1. orthorhombic Na₂LiInP₂ in Ibam: r²SCAN energy above the ground-state hull 28 meV per atom, cohesive energy 2.74 eV/atom, ρ_calc 3.00 g/cc